Cs5AgO2Te (P4/mmm); PBEsol; bulk modulus 20 GPa
MoKCs2Br6 (Fm-3m); r2SCAN; bulk modulus 17 GPa